Simulation summary

Task: estimate the PBE result for ordered CdTe0.75Se0.25 (P-43m) (ε_biax = +0.5% in the (111) plane).
Answer: computed E_g (direct) 0.436 eV